Simulation summary

formula, space group, system, theory, remark, Nb 3d core-level binding energy shift relative to substitutional Nb on the Sn site in charge state +1 [eV]
rutile SnO2, P42/mnm, "N on O's site next to Nb on Sn's site, charge 0, atom: Nb with 1 N at 1.86 Å and 5 O at 2.02 to 2.19 Å, part of the defect", PBEsol ΔSCF on r²SCAN geometries, "such values missed their lab check, which had only other elements; less sure, as charge may have moved towards the hole", -1.20